monoclinic HNaO, Cl-on-O substitution, 1 of 8 replaced | DFT-PBEsol (remark: doubtful: the cell's symmetry or starting geometry may have kept it from a lower structure) | a: 3.452 Å | length of lattice vector b: 3.391 Å | unit-cell edge length c: 7.087 Å | mean dopant–nearest-neighbour distance: 1.417 Å | relative change in volume per atom: 28.18 %
tetragonal Hf₄N₅Ti (space group I4/mmm), neutral O interstitial, 50-atom cell, chemical potentials of the pure elements | DFT-r2SCAN (remark: doubtful: it includes the strain energy of another functional's geometry) | energy of formation: -0.28 eV